Calculated properties

r2SCAN+rVV10 shifted to the HSE06 gap predicts that NiS<sub>6</sub>Br<sub>2</sub> (P-1, #2) has a calculated onset–gap separation (E<sub>onset</sub> − E<sub>gap</sub>) of 0.16 eV, a direct optical absorption onset E<sub>onset</sub> at 10 μm⁻¹ of 3.23 eV, an optical absorption coefficient for vertical transitions at a wavelength of 589 nm of 0.00 per μm and a limiting efficiency of a 0.5-micrometre-thick solar cell based on the direct absorption spectrum of 13.4 %.

r2SCAN+rVV10 shifted to the HSE06 gap predicts that LiPd(IO<sub>3</sub>)<sub>4</sub> (P-1, #2) has a calculated onset–gap separation (E<sub>onset</sub> − E<sub>gap</sub>) of 0.04 eV, a direct optical absorption onset E<sub>onset</sub> at 10 μm⁻¹ of 3.58 eV, an optical absorption coefficient for vertical transitions at a wavelength of 589 nm of 0.00 per μm and a limiting efficiency of a 0.5-micrometre-thick solar cell based on the direct absorption spectrum of 11.7 %.

r2SCAN+rVV10 shifted to the HSE06 gap gives K<sub>3</sub>Y<sub>3</sub>TiSe<sub>8</sub> (R-3m, #166) a calculated onset–gap separation (E<sub>onset</sub> − E<sub>gap</sub>) of 0.07 eV, a direct optical absorption onset E<sub>onset</sub> at 10 μm⁻¹ of 2.31 eV, an optical absorption coefficient for vertical transitions at a wavelength of 589 nm of 7.5 per μm and a limiting efficiency of a 0.5-micrometre-thick solar cell based on the direct absorption spectrum of 25.3 %.

r2SCAN shifted to the HSE06 gap with spin–orbit coupling predicts that LaBiTe (Pnma) has a calculated onset–gap separation (E<sub>onset</sub> − E<sub>gap</sub>) of 0.35 eV, a direct optical absorption onset E<sub>onset</sub> at 10 μm⁻¹ of 1.22 eV, an optical absorption coefficient for vertical transitions at a wavelength of 589 nm of 40 per μm and a limiting efficiency of a 0.5-micrometre-thick solar cell based on the direct absorption spectrum of 5.8 %.

r2SCAN+rVV10 shifted to the HSE06 gap gives HgAlTeI (P3m1, #156) a calculated onset–gap separation (E<sub>onset</sub> − E<sub>gap</sub>) of 0.14 eV, a direct optical absorption onset E<sub>onset</sub> at 10 μm⁻¹ of 3.02 eV, an optical absorption coefficient for vertical transitions at a wavelength of 589 nm of 0.00 per μm and a limiting efficiency of a 0.5-micrometre-thick solar cell based on the direct absorption spectrum of 7.8 %.

r2SCAN shifted to the HSE06 gap gives NaAuO (I4/mmm, #139) a calculated onset–gap separation (E<sub>onset</sub> − E<sub>gap</sub>) of 0.65 eV, a direct optical absorption onset E<sub>onset</sub> at 10 μm⁻¹ of 3.79 eV, an optical absorption coefficient for vertical transitions at a wavelength of 589 nm of 0.00 per μm and a limiting efficiency of a 0.5-micrometre-thick solar cell based on the direct absorption spectrum of 5.9 %.

r2SCAN+U shifted to the HSE06 gap predicts that UV<sub>3</sub>O<sub>10</sub> (P-1, #2) has a calculated onset–gap separation (E<sub>onset</sub> − E<sub>gap</sub>) of 0.02 eV, a direct optical absorption onset E<sub>onset</sub> at 10 μm⁻¹ of 3.10 eV, an optical absorption coefficient for vertical transitions at a wavelength of 589 nm of 0.00 per μm and a limiting efficiency of a 0.5-micrometre-thick solar cell based on the direct absorption spectrum of 15.7 %.

r2SCAN+rVV10 shifted to the HSE06 gap predicts that BaLaAsO (Pmc21) has a calculated onset–gap separation (E<sub>onset</sub> − E<sub>gap</sub>) of 0.09 eV, a direct optical absorption onset E<sub>onset</sub> at 10 μm⁻¹ of 2.20 eV, an optical absorption coefficient for vertical transitions at a wavelength of 589 nm of 6.0 per μm and a limiting efficiency of a 0.5-micrometre-thick solar cell based on the direct absorption spectrum of 28.9 %.